When substitutional S on the Br site (2-fold site) in Ag2PbBr4 (space group C2/m) (1-in-16 replacement) is calculated with DFT-r2SCAN, the calculated maximum gap around the Fermi energy is 2.565 eV and the calculated energy gap between occupied and unoccupied states is 0.000 eV.
When substitutional N on the O site in Ba3InO (space group Pm-3m) (12.5% N doping) is calculated with DFT-PBEsol, the density of states within about 0.4 eV of the Fermi energy is 0.775 states/eV per atom.
When BaSr2Lu4O9 (space group R3) is calculated with MACE-MPA-0 (machine-learned potential), the formation enthalpy is -3.46 eV atom⁻¹.
We ran DFT-r2SCAN on Sr4Mg4Ga3Sn (space group Pm) and found that its formation enthalpy is -0.43 eV atom⁻¹.
We ran HSE12 on the (100) surface of LaRu2GeSi (space group I4mm) (4.2 Å film) and found that its electron work function is 4.04 eV.
When substitutional Sn on the Tl site in PdAgTl2Cl6 (space group Fm-3m) (1-in-8 replacement) is calculated with PET-OMAD-S (machine-learned potential), the energy of substitution is 0.63 eV.
We ran DFT-PBEsol on Co3Al4 (space group R3m) and found that its magnetic moment is 0.42 μB/atom.
When MgPt5Sn (space group P4/mmm) is calculated with DFT-PBEsol, the density of states within about 0.4 eV of the Fermi energy is 0.648 states/eV per atom.
We ran DFT (LDA) on Ni5Al3 (space group Cmmm) and found that its density of states within about 0.4 eV of the Fermi energy is 0.456 states/eV per atom.
When the (110) Pd5Ge surface (space group C2/m) (thickness t = 13.3 Å) is calculated with HISS (remark: doubtful: it includes the strain energy of another functional's geometry), the surface energy per unit area is 1.32 J/m².
When Zn substituting for Al (7-fold site) in Mg2La3Al7 (space group R-3m) (1 in 28) is calculated with SevenNet-l3i5 (machine-learned potential), the energy of substitution is 0.04 eV.
We ran GW (G0W0@r2SCAN) on Sn2PtS6 (space group C2/m) and found that its calculated smallest direct gap is 2.490 eV.
When substitutional Co on the Ir site in B2 IrAl (1-in-16 replacement) is calculated with PET-OMat-S (machine-learned potential), the energy of substitution is 0.66 eV.
When Rb5CuSb2 (space group R-3m) is calculated with DFT-PBEsol, the mean atomic volume is 38.6 Å3/atom.
When the (11-20) YAgSe2 surface (space group P-3m1) (thickness t = 4.0 Å) is calculated with DFT-r2SCAN, the surface energy per unit area is 0.45 J/m².
We ran DFT-PBEsol on the (100) surface of Ce2Pd2Cd (space group P4/mbm) (7.7 Å film) and found that its magnetic moment is 0.32 μB/atom.
When the (100) perovskite NaCoF3 surface (thickness t = 5.6 Å) is calculated with HSEsol (remark: not the ground state), the calculated bandgap energy is 4.51 eV.
We ran rev-vdW-DF2 on the (11-20) Rb2NaMnH6 surface (space group P-3m1) (thickness t = 8.9 Å) and found that its calculated bandgap energy is 0.00 eV.
We ran DFT-PBEsol on ordered VSe0.5S0.5 (space group Pmc21) and found that its R(589 nm) is 54.09 %, its refractive index at 589 nm is 3.305, its refractive index at 193 nm is 2.139 and its optical constant k at λ = 193 nm is 2.502.
We ran DFT-HSE06 on the (110) Au5Zn4Al surface (space group P4/mmm) (thickness t = 6.7 Å) and found that its electron work function is 4.66 eV.
When In substituting for Pd (site 2 of 3) in Pd5AuAl6 (space group P2/m) (1 in 20) is calculated with DFT-HSE06, the density of states within about 0.4 eV of the Fermi energy is 0.210 states/eV per atom.
We ran r2SCAN+rVV10 on TlCdF2Cl (space group P4mm) and found that its length of lattice vector a is 4.413 Å and its lattice constant c is 5.310 Å.
When a neutral S self-interstitial in MgCd2Hg2S5 (space group Imm2) (supercell of 30 atoms) is calculated with DFT-r2SCAN, the maximum atomic displacement in the host lattice is 0.867 Å.
We ran DFT-PBEsol on a (11-20) film of Mn2FeCo (about 7 Å thick) (remark: doubtful) and found that its electron work function is 4.14 eV.
We ran DFT-HSE06 on Ba2Sr3InGa5 (space group P-6m2) and found that its density of states within about 0.4 eV of the Fermi energy is 0.486 states/eV per atom.
We ran OFR2 on RhPdNiAl (space group F-43m) and found that its density of states within about 0.4 eV of the Fermi energy is 0.983 states/eV per atom, its DOS spin polarization near E_F is -52.99 % and its largest single-site spin moment (m_max) is 0.707 μB.
When a neutral Sn-site vacancy (site 2 of 2) in Zr2TiSn2Se10 (space group P3m1) (supercell of 45 atoms) is calculated with r2SCAN+D3(BJ), the calculated energy gap between occupied and unoccupied states is 0.000 eV.
We ran DFT-r2SCAN on the (001) B1 NdP surface (thickness t = 11.5 Å) (remark: doubtful: the cell isn't fully relaxed) and found that its conduction band minimum below the vacuum level is 3.91 eV.
When CaRhSn2 (space group P21/m) is calculated with PET-OMat-S (machine-learned potential), the mean atomic volume is 22.9 Å3/atom.
When the (001) MgV5Ru6 surface (space group Immm) (thickness t = 12.6 Å) is calculated with DFT-PBEsol, the surface energy per unit area is 2.95 J/m².
When a sheet of ordered Hf0.25Zr0.75Se2 (space group R-3m) (3L) is calculated with HISS+SOC, the calculated bandgap energy is 1.11 eV.
We ran DFT-HSE06 on the (010) surface of K2Li2ThS4 (space group C2/m) (6.2 Å film) and found that its average nearest-neighbor distance ⟨d_NN⟩ is 2.558 Å, its slab thickness between the outermost nuclei is 6.619 Å and its shortest interatomic distance is 2.305 Å.